DFT results

| crystal | space group | case | theory | result | experimental value |
|---|---|---|---|---|---|
| Li2ZnSnSe4 | I-4 | - | HSE | calculated smallest direct gap 2.427 eV | Li2ZnSnSe4 (monoclinic, Pc): band gap 1.87 eV |
| ZrNbN2 | Fd-3m | - | PET-MAD-S 1.6 (machine-learned potential) | transverse speed of sound in a polycrystal 3.649 km/s; elastic Debye temperature 538.3 K | - |
| Cs2CdPbH6 | Fm-3m | - | GGA-PBEsol | Poisson's ratio (Hill average) 0.235; longitudinal speed of sound in a polycrystal 3.221 km/s; transverse speed of sound in a polycrystal 1.897 km/s; elastic Debye temperature 243.4 K | - |
| WMo3SeTe7 | Pm | +0.5% axial strain in the [100] direction | PBE+D3(BJ) | lattice constant a 6.269 Å; lattice constant b 3.443 Å; lattice constant c 13.28 Å; density 8.373 g/cm³; mean distance to the nearest neighbour 2.708 Å; shortest distance from Se to its first shell of neighbours 2.631 Å | - |